Task: estimate the r²SCAN+rVV10 result for gallium telluride(110) surface (space group #140) (remark: may be polar).
Answer: surface energy σ 0.5 J/m2